Task: estimate the PW91 result for neutral antisite Nb on the Hf sublattice in HfZrNbN3 (Imm2, #44) (30-site supercell, all Δμ = 0 relative to the elemental phases) (remark: doubtful: it includes the strain energy of another functional's geometry).
Answer: formation energy 1.50 eV

Task: estimate the PET-MAD-S 1.6+D3(BJ) (machine-learned potential) result for a neutral missing Cl atom in ordered AgBr0.75Cl0.25 (Pm-3m, #221) (32-site supercell, all Δμ = 0 relative to the elemental phases).
Answer: formation energy 3.04 eV

Task: estimate the PBE+D3(BJ) result for a neutral Ta vacancy in TaMoS2Se2 (P-6m2) (24-atom cell, from the pure elements).
Answer: formation energy 5.68 eV

Q: What does SevenNet-l3i5 (machine-learned potential) give for a neutral missing H atom (site 2 of 2) in Mg3CdH5F3 (Amm2, #38) (24-site supercell, all Δμ = 0 relative to the elemental phases)?
A: The formation energy is -0.31 eV.

Task: estimate the MACE-MPA-0 (machine-learned potential) result for neutral antisite Hf on the Mo sublattice in Ti2HfMoC4 (P2/m, #10) (32-site supercell, all Δμ = 0 relative to the elemental phases).
Answer: formation energy -1.78 eV

Q: What does DFT (PBEsol) give for a neutral Nb vacancy (site 1 of 2) in CaZrNb2O8 (C2) (24-atom cell, from the pure elements) (remark: doubtful: it includes the strain energy of another functional's geometry)?
A: The formation energy is 16.09 eV.

Q: What does PET-OMAD-S (machine-learned potential) give for a neutral missing Rh atom (next to 10 Pt and 2 Rh) in Pt5Rh3 (I4/mmm, #139) (in-plane strain: -0.5% biaxial, plane: (001), cell size: 32 atoms, μ_Rh at the Rh-rich limit)?
A: The formation energy is 1.03 eV.

Task: estimate the DFT (PBEsol) result for a neutral missing P atom in GaAlNP (Pmm2, #25) (32-site supercell, all Δμ = 0 relative to the elemental phases).
Answer: formation energy 1.28 eV

Task: estimate the DFT-LDA result for a neutral missing Te atom (next to 1 Cd and 3 Zn) in MgCdZnTe3 (P3m1, #156) (24-site supercell, all Δμ = 0 relative to the elemental phases).
Answer: formation energy 2.90 eV

Task: estimate the MACE-MPA-0+D3(BJ) (machine-learned potential) result for neutral antisite Se on the Ga sublattice in a sheet of gallium selenide (GaSe) (Ga-rich case, periodic cell with 36 atoms).
Answer: formation energy 3.69 eV

Q: What does PBE+D3 give for a neutral missing Si atom in PbSiC2 (P-4m2, #115) (32-site supercell, all Δμ = 0 relative to the elemental phases)?
A: The formation energy is 7.29 eV.

Q: What does vdW-DF2 give for neutral Cu in an interstitial position in SnOS (P2_13, #198) (24-site supercell, all Δμ = 0 relative to the elemental phases) (remark: doubtful: it includes the strain energy of another functional's geometry)?
A: The formation energy is 3.03 eV.

Task: estimate the RPBE result for neutral antisite As on the In sublattice (site 4 of 4) in In7P5As2 (Cm, #8) (28-site supercell, all Δμ = 0 relative to the elemental phases) (remark: doubtful: it includes the strain energy of another functional's geometry).
Answer: formation energy 1.78 eV

Task: estimate the r2SCAN meta-GGA result for neutral antisite Al on the In sublattice in ordered In0.5Al0.5N (P3m1, #156) (36-site supercell, all Δμ = 0 relative to the elemental phases).
Answer: formation energy -3.43 eV

Q: What does DFT (PBEsol) give for a neutral missing Ir atom in skutterudite iridium triantimonide (Sb-rich case, periodic cell with 32 atoms) (remark: doubtful)?
A: The formation energy is 1.50 eV.

Task: estimate the DFT (PBEsol) result for a neutral missing Ga atom in ScGaAl2O6 (R3, #146) (40-site supercell, all Δμ = 0 relative to the elemental phases).
Answer: formation energy 8.82 eV

Task: estimate the DFT (PBEsol) result for a neutral Si interstitial in Si3CSn2 (P3m1) (24-atom cell, from the pure elements).
Answer: formation energy 2.24 eV

Task: estimate the PBE+D3(BJ) result for a neutral Cl self-interstitial in beta-zirconium nitride chloride (24-site supercell, all Δμ = 0 relative to the elemental phases).
Answer: formation energy 2.70 eV

Task: estimate the SCAN result for a neutral Li interstitial in LiAuS (Fddd) (24-atom cell, from the pure elements) (remark: doubtful: it includes the strain energy of another functional's geometry).
Answer: formation energy 0.20 eV

Q: What does LAK give for neutral antisite Al on the Ga sublattice in ordered Sc0.25Ga0.25Al0.5N (P3m1, #156) (32-site supercell, all Δμ = 0 relative to the elemental phases) (remark: doubtful: it includes the strain energy of another functional's geometry)?
A: The formation energy is -1.84 eV.

Q: What does SevenNet-0 (machine-learned potential) give for a neutral O interstitial in rock-salt TiN (Fm-3m) (32-atom cell, Ti-rich)?
A: The formation energy is 1.13 eV.

Q: What does PBE+D3(BJ) give for a neutral Se interstitial in W5S6Se4 (Cm) (30-atom cell, from the pure elements)?
A: The formation energy is 3.89 eV.

Task: estimate the r2SCAN meta-GGA result for neutral O in an interstitial position in In2AlN3 (P3m1, #156) (24-site supercell, all Δμ = 0 relative to the elemental phases).
Answer: formation energy -0.38 eV

Task: estimate the DFT-LDA result for a neutral S-on-Sb antisite in Bi2Sb2STe5 (P-1) (30-atom cell, from the pure elements) (remark: doubtful: it includes the strain energy of another functional's geometry).
Answer: formation energy 1.34 eV

Q: What does PBE+D4 give for a neutral missing N atom (site 2 of 3) in GaAl5N3As3 (P3m1, #156) (48-site supercell, all Δμ = 0 relative to the elemental phases) (remark: doubtful: it includes the strain energy of another functional's geometry)?
A: The formation energy is 3.10 eV.

Task: estimate the DFT (PBEsol) result for a neutral missing S atom (site 2 of 3) in a sheet of WSSe (27-site supercell, all Δμ = 0 relative to the elemental phases) (remark: doubtful: it includes the strain energy of another functional's geometry).
Answer: formation energy 3.50 eV

Q: What does SevenNet-l3i5 (machine-learned potential) give for a neutral Te self-interstitial in CdHg5Te6 (P1, #1) (24-site supercell, all Δμ = 0 relative to the elemental phases) (remark: doubtful: the cell, or its vacuum, may be too small for this result)?
A: The formation energy is 0.57 eV.

Q: What does r2SCAN meta-GGA give for a neutral C vacancy in CoCO3 (R-3c) (40-atom cell, from the pure elements) (remark: doubtful: it includes the strain energy of another functional's geometry)?
A: The formation energy is 5.88 eV.

Q: What does DFT (PBEsol) give for a neutral missing O atom (site 6 of 6) in WReO6 (Cmmm, #65) (24-site supercell, all Δμ = 0 relative to the elemental phases)?
A: The formation energy is 4.01 eV.

Q: What does DFT-LDA give for a neutral C interstitial in W3GeSi5 (Cm) (27-atom cell, from the pure elements) (remark: doubtful: it includes the strain energy of another functional's geometry)?
A: The formation energy is 3.78 eV.

Q: What does r2SCAN meta-GGA give for a neutral O interstitial in GdPtBi (F-43m) (24-atom cell, from the pure elements)?
A: The formation energy is -1.70 eV.

Q: What does DFT (PBE) give for a neutral missing As atom in cobalt arsenide (CoAs) (Pnma, #62) (As-rich case, periodic cell with 32 atoms)?
A: The formation energy is 1.67 eV.